Calculated properties

With r2SCAN meta-GGA, we obtain for Pt1 Si1 Sn1 (R-3m) an absorptive part of the interband relative permittivity at 0.5 eV of 75, an absorptive part of the interband relative permittivity at 0.75 eV of 54, an absorptive part of the interband relative permittivity at 1 eV of 34, an absorptive part of the interband relative permittivity at 1.25 eV of 25, an absorptive part of the interband relative permittivity at 1.5 eV of 23 and an absorptive part of the interband relative permittivity at 2 eV of 12.

Calculations on CeCr(PO4)2 (P-3) with r2SCAN+U yield a slope of Eg versus pressure of -0.3 meV/GPa, a calculated band-gap deformation potential dE_g/d ln V of 0.02 eV, a calculated dE_g^dir/d ln V of -0.17 eV, a volume dependence of the magnetic moment, ∂ln m/∂ln V of 0.00 and an incompressibility K of 63.3 GPa.

Calculations on Ag1 As1 Sr2 (Amm2) with r2SCAN+rVV10 yield a bulk resistivity times mean free path along the axis where the product is largest of 631 ×10⁻¹⁶ Ω m².

With r2SCAN meta-GGA, we obtain for YCuSe2 (P21/c) a r2SCAN band gap without spin-orbit coupling of 1.21 eV.